## Cs2TeSeS(021) slab (Cc, monoclinic)
r2SCAN+rVV10 results
surface energy σ: 0.29 J/m²